First-principles data

Task: estimate the RPBE on rescaled r2SCAN geometries result for the Al-Cl complex formed by replacing two Mo atoms with one Al and one Cl in Mo (space group Im-3m, no. 229) (108-site supercell, 3.07 Å apart, on lattice sites 2.73 Å apart, sharing no host neighbours) (remark: the same calculation in r2SCAN missed its lab check on indium's pairs in Cu and Ag; may not be converged with the k-mesh).
Answer: binding energy (positive if they attract) -0.062 eV

Task: estimate the PBEsol on rescaled r2SCAN geometries result for a free-standing 0.93 nm diameter [110] nanowire of TiAl (space group P4/mmm) (indices of the four-atom cell, 12 atoms per repeat, as Al6Ti6) (remark: this method missed its lab check on elements' work functions).
Answer: work function 4.22 eV

Q: What does PBEsol on r2SCAN geometries give for a W_Os center in OsAl (space group Pm-3m, no. 221) (rich limits set by the pure elements or spontaneous vacancies, ignoring other compounds) (remark: not checked against measurements; may not be converged with the cell's size)?
A: The solution energy (Os-rich, W from bulk W) is 1.11 eV and the solution energy (Al-rich, W from bulk W) is 0.40 eV.

Task: estimate the DD-r2SCAN result for a Cr_Ti center in anatase TiO2 (space group I4_1/amd, no. 141) (net spin 1 μB at charge +1 and 2 μB at charge 0) (remark: such values missed their lab check).
Answer: relaxation energy (charge +1, from the geometry of charge 0) 1.01 eV, Huang Rhys factor (charge +1, from the geometry of charge 0) 22, effective phonon energy (charge +1, along the +1/0 configuration coordinate) 39 meV, relaxation energy (charge 0, from the geometry of charge +1) 1.26 eV, Huang Rhys factor (charge 0, from the geometry of charge +1) 28 and effective phonon energy (charge 0, along the +1/0 configuration coordinate) 40 meV

Q: What does DD-PBE0 on HSE06 geometries give for a Si_i center in 3C-SiC (3C polytype, charge +2, spin 1, about C3v symmetry, nucleus: C with 4 Si at 1.87 to 1.91 Å, 4.74 Å from the atom with the most spin, mean of 6 alike) (remark: the ground state is unsure; the cell is far too small for this state)?
A: The isotropic ¹³C hyperfine coupling a is 9.14 MHz, the axial ¹³C hyperfine coupling b (A∥ = a + 2b) is 0.05 MHz and the net spin on the atom (in its Voronoi cell) is 0.005 electrons.

Task: estimate the DD-RSH-CAM + a hydrogenic model with r2SCAN's band mass result for interstitial Au in Bi3SbTe6 (space group R-3m) (an ordered alloy) (remark: a lower state may be missing; spin-orbit coupling matters here, and is left out; less sure for a partly filled d or f shell; this method missed its lab check).
Answer: transition level above valence band (+1/0) 0.56 eV and transition level below conduction band (+1/0) 0.00 eV

Q: What does DD-r2SCAN give for the P_Ge–Sb_Ge complex in Ge (in its lowest form at each charge)?
A: The relaxation volume (charge 0) is 9.4 Å³, the slope of the formation energy with tensile biaxial strain in the (001) plane (charge 0) is -57 meV/%, the slope of the formation energy with tensile strain under uniaxial stress along [110] (charge 0, minimum over orientations) is -58 meV/% and the slope of the formation energy with tensile strain under uniaxial stress along [110] (charge 0, maximum over orientations) is 2 meV/%.

Task: estimate the r2SCAN+rVV10 result for the reaction Si-O + HBr → Si-Br + H-O of one molecule with one Si-O bond in fluorosilicate glass (SiOF) with 7% F (modelled as Si36F8O68) (at one 1.62 Å bond picked for a low transition state, with the attacked Si bonded to 1 F and 3 O, and the leaving O to 2 Si at an angle of 122° to the bond, with the molecule beside it, before it reacts) (remark: the glass is a bond-switching model).
Answer: distance from the attacked Si to the leaving O 1.62 Å, distance from the attacked Si to the molecule's Br 3.72 Å, distance from the molecule's Br to the transferred H 1.42 Å and distance from the leaving O to the transferred H 3.11 Å

Task: estimate the HSE06+D3(BJ) result for an O vacancy near the interface of amorphous Al2O3 on monolayer WSe2 (4.9 Å into the amorphous Al2O3 from interface 2, at a site bonded to 3 Al) (remark: one site in one model; not converged with the cell's size; a lower structure may be missing; this method missed its lab check).
Answer: effective correlation energy U (charge +1) -1.34 eV

Q: What does HSE06 ΔSCF on r2SCAN geometries give for a Ga atom (neighbours O at 1.83, 1.84 and 1.85 Å; H at 1.52 Å; nearest metal Ga at 2.97 Å; 1.52 Å from the defect) at an O vacancy with one H 3.1 Å away (charge -1; as H on metal; the missing O was bonded to 1 In, 2 Ga and 1 Zn; the metals nearest to the vacant site are Zn at 1.6 Å, In at 2.0 Å, Ga at 2.3 Å, In at 3.2 Å and Ga at 3.4 Å) in a-InGaZnO4 at a low density of 5.24 g/cm³ (remark: not checked against measurements; a learned potential made the glass; it may ionize in a larger cell; metals trap two of the electrons, and in HSE06 such forms are almost never as stable as charge +1; without the cell's charged background, about 0.2 eV higher per unit of positive charge)?
A: The core-level Ga 2p binding-energy shift (relative to its element's mean in the defect-free film) is -0.49 eV.

Task: estimate the ωB97M-V/SMD//B3LYP-D4 result for Si–H bond cleavage in the silicon cluster model Si(SiH3)3-H by HF2⁻ in aqueous solution (4 further explicit waters, etchant at 1 mol/L, associative path) (remark: this method missed its lab check).
Answer: gas-phase electronic part of the Gibbs energy barrier at 25 °C 40.9 kJ/mol, continuum solvation part of the Gibbs energy barrier at 25 °C 20.7 kJ/mol, zero-point part of the Gibbs energy barrier at 25 °C -10.9 kJ/mol, thermal enthalpy part of the Gibbs energy barrier at 25 °C 10.6 kJ/mol and entropic (-TΔS) part of the Gibbs energy barrier at 25 °C 26.5 kJ/mol

Task: estimate the hybrid DFT (HSE06) result for the Sr_Hf–W_Hf complex in monoclinic HfO2 (charge -1, spin 1/2, about C1 symmetry, nucleus: O with 1 W at 1.95 Å and 2 Hf at 2.14 to 2.16 Å, 1.95 Å from the atom with the most spin).
Answer: principal ¹⁷O hyperfine value (smallest in size) 6.91 MHz, principal ¹⁷O hyperfine value (middle in size) -8.57 MHz, principal ¹⁷O hyperfine value (largest in size) 9.47 MHz and core-polarization part of the isotropic ¹⁷O hyperfine coupling 1.85 MHz